SiO2 on Si(001) (model 3), Si atom (bonded to 1 F at 1.61 Å and 3 Si at 2.36 to 2.42 Å; bonded to the added F; 0.8 Å into the Si from the interface) at a Si dangling bond (backed by three Si) with added F (charge 0; 0.1 Å into the Si from the interface) in a stack
functional: HSE06 ΔSCF
remark: atoms' shifts narrowly missed their lab check; one small model of the interface; the frozen core made Si's shifts 12% too large in test molecules
core-level Si 2p binding-energy shift (relative to the same atom without the defect): 1.08 eV